First-principles data

Compound, Symmetry, Case, Functional, Remark, Result
BeZn3Te4, P-43m, "Cd substituting for Zn, 1 in 12", r²SCAN, -, substitutional energy 0.14 eV
HfNb5C4, C2/m, "(100) surface, 6.6 Å film", mBEEF, -, WF 4.10 eV
monoclinic ZrTeSe4, C2/m, "two-dimensional crystal, number of layers: 1", rVV10, doubtful, conduction-band effective mass 0.20 m_e
rhombohedral manganese gallium sulfide MnGa2S4, R3m, "two-dimensional crystal, number of layers: 1", rev-vdW-DF2, doubtful, WF 5.76 eV
trigonal InAl3As3Sb, P3m1, "neutral antisite Sb on the As sublattice (next to 4 Al), 32-atom simulation cell, with respect to the elemental phases", PET-OMat-S (machine-learned potential), -, ΔEf 0.63 eV
K2NaCrF6, Fm-3m, "(110) surface, 8.8 Å film", PBEsol+DMFT, -, largest persistent d-electron local moment in the paramagnet 2.923 μ_B; largest instantaneous d-shell moment m_inst 3.008 μ_B
NbW3S6Te2, P3m1, "N substituting for S (site 2 of 6), 1 in 18", HSE06+D3(BJ), -, substitutional energy 2.44 eV
(110) monoclinic tantalum sulfide Ta2S3 surface, P2_1/m, 8.6 Å thick, HSE03, doubtful: this k-mesh is coarse for a metal, valence band maximum below the vacuum level 3.42 eV
Sc2InS, R3m, "(11-20) surface, 7.0 Å film", r²SCAN, -, electronic DOS in a window of about ±0.2 eV centered on the Fermi energy 0.766 states/eV per atom
(001) orthorhombic intermetallic FeNi2 surface, Cmcm, 8.7 Å thick, HISS, -, calculated bandgap energy 0.00 eV
NbCuSe2, P63mc, "(11-20) surface, 5.3 Å film", r²SCAN, -, γ_surf 0.78 J/m2
monoclinic Cd2Zn3S2Se3, Cm, -, PBEsol, -, V/N 23.3 Å3/atom